DFT results

With ωB97M-V without VV10//ωB97X-D3(BJ), we obtain for gaseous CoCp(C2H4) (name: (cyclopentadienyl)(ethylene)cobalt) a dipole moment of 1.26 D.
Calculations on the isolated neutral Sr–Zr diatomic system (lowest electronic state found, positive when Zr carries the partial positive charge) with scalar-relativistic r2SCAN yield a dipole moment (0.3 Å apart) of -0.39 D, a dipole moment (0.35 Å apart) of -0.97 D, a dipole moment (0.4 Å apart) of -1.04 D, a dipole moment (0.45 Å apart) of 0.64 D, a dipole moment (0.5 Å apart) of -0.36 D and a dipole moment (0.6 Å apart) of -0.84 D.
With ωB97M-V without VV10//ωB97X-D3(BJ), we obtain for gaseous InCl2(NEtMe) (name: dichloro(ethylmethylamido)indium) a dipole moment of 3.43 D.
Calculations on gaseous Ru(C5H4Cl)(C5H5) (C5H4Cl has SMILES Clc1cc[cH-]c1) (from the crystal with space group P21/c, 8 formula units per primitive cell, hypothetical packing copied from the Fe analogue, an ordered model of a disordered crystal) with rev-vdW-DF2 yield a dipole moment of 1.76 D and a mean Ru-C bond length of 2.182 Å.
Calculations on gaseous SnMe3(dmp) (name: (3-dimethylaminopropyl)trimethyltin) with ωB97M-V without VV10//ωB97X-D3(BJ) yield a dipole moment of 1.88 D.
Calculations on the isolated neutral H–Hg diatomic system (lowest electronic state found, positive when Hg carries the partial positive charge) with scalar-relativistic r2SCAN yield a dipole moment (0.7 Å apart) of -0.52 D, a dipole moment (0.8 Å apart) of -0.69 D, a dipole moment (0.9 Å apart) of -0.82 D, a dipole moment (1 Å apart) of -0.85 D, a dipole moment (1.1 Å apart) of -0.80 D and a dipole moment (1.2 Å apart) of -0.69 D.
Calculations on an isolated pair of neutral Rh and Cs atoms (lowest electronic state found, positive if the Cs end is positive) with scalar-relativistic r2SCAN yield a dipole moment (0.35 Å apart) of -4.34 D, a dipole moment (0.4 Å apart) of -4.72 D, a dipole moment (0.45 Å apart) of -4.59 D, a dipole moment (0.5 Å apart) of -3.59 D, a dipole moment (0.6 Å apart) of 0.58 D and a dipole moment (0.7 Å apart) of 0.66 D.
With PBE0-D3(BJ), we obtain for gaseous Mn(triaz)2 (triaz: 1,3-diisopropyltriazenido) a dipole moment of 0.00 D, a HOMO energy of -5.92 eV, a calculated HOMO-LUMO gap of 5.10 eV, a zero-point energy of 1070.0 kJ/mol, a standard entropy at 298 K of 716 J/(mol K) and a harmonic wavenumber of the strongest infrared band of 1416 cm-1.
With ωB97X-D3(BJ), we obtain for gaseous Co(NH2NH)Cl a dipole moment of 5.68 D.
Calculations on gaseous Rh(CO)(PH3) (name: carbonyl(phosphine)rhodium) with ωB97M-V without VV10//ωB97X-D3(BJ) yield a dipole moment of 3.30 D.
Calculations on gaseous CuCl with PBE0-D3(BJ) yield a dipole moment of 4.89 D, a HOMO energy of -7.52 eV, a calculated HOMO-LUMO gap of 4.52 eV, a zero-point energy of 2.5 kJ/mol, a standard entropy at 298 K of 237 J/(mol K) and a harmonic wavenumber of the strongest infrared band of 414 cm-1.
With PBE0-D3(BJ), we obtain for gaseous PMeCl2 a dipole moment of 2.14 D, a HOMO energy of -7.54 eV, a calculated HOMO-LUMO gap of 6.50 eV, a zero-point energy of 107.3 kJ/mol, a standard entropy at 298 K of 321 J/(mol K) and a harmonic wavenumber of the strongest infrared band of 499 cm-1.
With ωB97M-V without VV10//ωB97X-D3(BJ), we obtain for gaseous BN (name: boron mononitride) a dipole moment of 2.21 D.
With ωB97M-V without VV10//ωB97X-D3(BJ), we obtain for gaseous CFCl (name: chlorofluoromethylene) a dipole moment of 0.80 D and a mean static electronic polarizability of 4.51 Å³.
Calculations on gaseous Pd(C5Me5)2 with PBE0-D3(BJ) (remark: a ground state's spin is unsure) yield a dipole moment of 0.00 D, a HOMO energy of -4.26 eV, a calculated HOMO-LUMO gap of 2.93 eV, a zero-point energy of 1161.0 kJ/mol, a standard entropy at 298 K of 711 J/(mol K) and a harmonic wavenumber of the strongest infrared band of 3025 cm-1.
With PBE0-D3(BJ), we obtain for gaseous As(hmds)3 (hmds: bis(trimethylsilyl)amido) a dipole moment of 0.29 D, a HOMO energy of -5.92 eV, a calculated HOMO-LUMO gap of 5.62 eV, a zero-point energy of 1817.8 kJ/mol, a standard entropy at 298 K of 1082 J/(mol K) and a harmonic wavenumber of the strongest infrared band of 870 cm-1.
Calculations on the isolated neutral Be–Ga diatomic system (lowest electronic state found, positive when Ga carries the partial positive charge) with scalar-relativistic r2SCAN yield a dipole moment (0.8 Å apart) of 0.44 D, a dipole moment (0.9 Å apart) of 0.55 D, a dipole moment (1 Å apart) of 0.62 D, a dipole moment (1.1 Å apart) of 0.61 D, a dipole moment (1.2 Å apart) of 0.48 D and a dipole moment (1.3 Å apart) of 0.29 D.
Calculations on gaseous TiCl2(OH)2 with PBE0-D3(BJ) yield a dipole moment of 3.15 D, a HOMO energy of -8.98 eV, a calculated HOMO-LUMO gap of 6.27 eV, a zero-point energy of 73.9 kJ/mol, a standard entropy at 298 K of 380 J/(mol K) and a harmonic wavenumber of the strongest infrared band of 3928 cm-1.
Calculations on gaseous SnCl2(NH2Me) with PBE0-D3(BJ) yield a dipole moment of 5.79 D, a HOMO energy of -7.12 eV, a calculated HOMO-LUMO gap of 5.81 eV, a zero-point energy of 182.5 kJ/mol, a standard entropy at 298 K of 396 J/(mol K) and a harmonic wavenumber of the strongest infrared band of 307 cm-1.
With scalar-relativistic r2SCAN, we obtain for the isolated neutral S–Fe diatomic system (lowest electronic state found, positive when Fe carries the partial positive charge) a dipole moment (1.1 Å apart) of 0.72 D, a dipole moment (1.2 Å apart) of 1.22 D, a dipole moment (1.3 Å apart) of 1.59 D, a dipole moment (1.4 Å apart) of 2.01 D, a dipole moment (1.5 Å apart) of 2.45 D and a dipole moment (1.6 Å apart) of 2.92 D.
Calculations on the isolated neutral Cr–I diatomic system (lowest electronic state found, positive when I carries the partial positive charge) with scalar-relativistic r2SCAN yield a dipole moment (0.3 Å apart) of 2.03 D, a dipole moment (0.35 Å apart) of 0.64 D, a dipole moment (0.4 Å apart) of -0.29 D, a dipole moment (0.45 Å apart) of -2.15 D, a dipole moment (0.5 Å apart) of -1.54 D and a dipole moment (0.6 Å apart) of -1.53 D.
With PBE0-D3(BJ), we obtain for gaseous Al(C2H5)2(EtCp) a dipole moment of 1.04 D, a HOMO energy of -5.93 eV, a calculated HOMO-LUMO gap of 5.62 eV, a zero-point energy of 708.5 kJ/mol and a standard entropy at 298 K of 510 J/(mol K).
Calculations on gaseous Si(CH2CH3)(CH3)2(N(CH3)2) with ωB97X-D3(BJ) yield a dipole moment of 0.36 D.
With ωB97X-D3(BJ), we obtain for gaseous Co(NH2)2(CO)3 a dipole moment of 2.41 D.